Q: What does RPBE on rescaled r2SCAN geometries give for the substitutional Co-Co pair on Cu sites in cubic Cu (copper) (Fm-3m) (108-site supercell, 2.52 Å apart on lattice sites 2.53 Å apart, 4 shared host neighbours, parallel moments) (remark: the same calculation in r2SCAN missed its lab check on indium's pairs in Cu and Ag)?
A: The binding energy E_b (positive values indicate an attractive interaction) is 0.175 eV.

Q: What does RPBE on rescaled r2SCAN geometries give for the F_Mo–N_i pair (with F off-center) in cubic Mo (molybdenum) (Im-3m) (108-site supercell, F–N distance 2.51 Å, no shared host neighbors, F coordinated by 5 Mo and N by 5 Mo) (remark: not checked against measurements; may include binding to the vacancy beside F; the interaction reaches far, so further shells and periodic images may matter)?
A: The binding energy E_b (positive values indicate an attractive interaction) is 1.722 eV.

Q: What does r²SCAN give for the substitutional-interstitial Al-B pair (Al on the Ru site) in hexagonal Ru (ruthenium) (P6_3/mmc) (96-site supercell, pair separation 3.56 Å, 2 common host neighbors, B coordinated by 6 Ru) (remark: not checked against measurements; the interaction reaches far, so further shells and periodic images may matter)?
A: The binding energy E_b (positive values indicate an attractive interaction) is 0.090 eV.